DFT results

| Formula | Symmetry | Case | Functional | Total magnetic moment per atom [Bohr magnetons per atom] |
|---|---|---|---|---|
| AlGaMn₄B₄ | C2/m | +1.5% biaxial (010) strain at constant perpendicular cell length | DFT (LDA) | 0.14 |